Calculated properties

Calculations on tetragonal Co3Ga2Al in I4/mmm (I4/mmm-ordered, unlike-pair fraction 56%) with DFT-PBEsol yield a density of states N(E) averaged over approximately EF ± 0.4 eV of 0.585 states/eV per atom and a relative energy vs. P4/mmm ordering of 0.118 meV/atom.